orthorhombic MoCS (space group No. 36), (0 1 0) surface plane, 5.0 Å film by DFT-r2SCAN (remark: doubtful: it includes the strain energy of another functional's geometry) -> surface formation energy -0.2 J/m2
VWAl (space group P3m1), (11-20) surface, 8.7 Å film by vdW-DF-C09 (remark: doubtful: it includes the strain energy of another functional's geometry) -> surface formation energy 3.0 J/m2
orthorhombic ZrNbSb (space group No. 62), (1 0 0) surface plane, 3.7 Å film by optB88-vdW (remark: doubtful: it includes the strain energy of another functional's geometry) -> surface formation energy 1.9 J/m2
Li2MgTiO4 (space group I-4m2), (100) surface, 6.0 Å film by r2SCAN+D3(BJ)-ATM -> surface formation energy 1.1 J/m2
tetragonal LaPd2SbP (space group No. 129), (1 0 0) surface plane, 8.9 Å film by DFT-PBEsol -> surface formation energy 1.1 J/m2
trigonal Hf2NbC3 (space group No. 164), (10-10) surface plane, 11.1 Å film by DFT (LDA) (remark: doubtful: it includes the strain energy of another functional's geometry) -> surface formation energy 3.9 J/m2
tetragonal BaSr8Ca4 (space group No. 87), (1 0 0) surface plane, 14.8 Å film by optB88-vdW (remark: doubtful: it includes the strain energy of another functional's geometry) -> surface formation energy 0.5 J/m2
rhombohedral Ca4Ga2Al (space group No. 166), (10-11) surface plane, 13.1 Å film by DFT-r2SCAN -> surface formation energy 0.9 J/m2
MgAu2Ga (space group P63/mmc), (10-10) surface, 11.4 Å film by DFT-PBEsol -> surface formation energy 1.4 J/m2
orthorhombic BaAg5Ga2 (space group No. 71), (0 1 0) surface plane, 7.5 Å film by DFT-r2SCAN -> surface formation energy 0.8 J/m2
monoclinic Bi3SbSe6 (space group No. 11), (0 1 0) surface plane, 6.1 Å film by DFT-PBEsol -> surface formation energy 0.4 J/m2
rhombohedral La2PtAl6Si4 (space group No. 166), (10-11) surface plane, 7.2 Å film by DFT-r2SCAN -> surface formation energy 1.2 J/m2